When VO2(B) (C2/m) (+2% biaxial strain in the (100) plane) is calculated with r²SCAN, the near-Fermi-level density of states (DOS, window half-width ≈ 0.4 eV) is 0.369 states/eV per atom, the spin polarization near EF is 99.98 % and the highest spin moment of any atom is 0.980 μ_B.
When trigonal CHf5MoN5 (No. 156) (at 8 GPa) is calculated with GGA-PBE, the near-Fermi-level density of states (DOS, window half-width ≈ 0.4 eV) is 0.357 states/eV per atom.
We ran GGA-PBEsol on monoclinic Hf5ZrN6 (hafnium zirconium nitride) (No. 10) (-0.5% uniaxial strain along [010]) and found that its near-Fermi-level density of states (DOS, window half-width ≈ 0.4 eV) is 0.292 states/eV per atom, its strain energy Es is 0.345 meV/atom and its uniaxial stress (tension positive) is -1.831 GPa.
When orthorhombic AsClV (No. 38) is calculated with DFT-LDA, the near-Fermi-level density of states (DOS, window half-width ≈ 0.4 eV) is 0.847 states/eV per atom and the highest spin moment of any atom is 0.893 μ_B.